Computed values

With BEEF-vdW on rescaled rev-vdW-DF2 geometries, we obtain for H absorbed interstitially below the stepped Ir(211) surface (1.4 H atoms/nm², most stable site 2.15 to 4.3 Å deep) (remark: the same calculation in rev-vdW-DF2 missed its lab check on pure metals) an E_abs(H) vs. ½ H2(g) (exothermic if < 0) of 1.17 eV and a ΔE vs. H(ads) of 1.73 eV. Calculations on the gas-phase ion-pair formation e⁻ + BiPh → Bi⁺ + Ph⁻ + e⁻ with r2SCAN-D4//ωB97X-D3(BJ) (remark: not checked against measurements; an atom's spin-orbit lowering may be too small) yield a thermodynamic energy threshold E_thr at 0 K of 8.76 eV.